DFT results

With hybrid DFT (HSE06), we obtain for CsPrS$_{2}$ (R-3m) (remark: 4f levels left out) a calculated direct gap E$_{g}$^dir of 3.42 eV and a calculated band-gap energy (incl. SOC) of 2.99 eV.
With HSEsol, we obtain for Pb2TeBr2 (P-3m1) a calculated direct gap E$_{g}$^dir of 2.18 eV, a calculated band-gap energy (incl. SOC) of 1.37 eV, a calculated density of 6.62 g/cm³ and an energy above the convex hull of competing phases of 29 meV atom⁻¹.